* BaSrPtO3 in C2/m, (100) surface, 6.5 Å film: HSE06 hybrid DFT surface formation energy 0.55 J/m2
* CuAlSSe in Cc, (010) surface, 11.5 Å film: r2SCAN meta-GGA surface formation energy 0.55 J/m2
* GaNiV (11-20) in P-6m2, d_slab = 4.1 Å: DFT (PBEsol) surface formation energy 2.02 J/m2
* Al3CuIr2Ru2 (11-20) in R-3m, d_slab = 8.4 Å: PET-OMAD-S (machine-learned potential) surface formation energy 2.25 J/m2